Task: estimate the DFT-HSE06 result for monoclinic Cs$_{2}$RaCaI$_{6}$ (P2$_{1}$/c).
Answer: theoretical band gap 4.99 eV

Task: estimate the r2SCANh result for rhombohedral MgCN$_{2}$ (R$\bar{3}$m).
Answer: V/N 10.8 Å3/atom

Task: estimate the r2SCAN+D4 result for As2O3 (Fdd2).
Answer: theoretical minimum direct band gap 4.36 eV
In the lab, As2O3 (monoclinic, P21/c) shows a band gap of 4.0 eV.

Q: What does DFT-r2SCAN give for orthorhombic CaCoRh$_{2}$Si$_{2}$ (Cmmm)?
A: The formation energy is -0.77 eV per atom.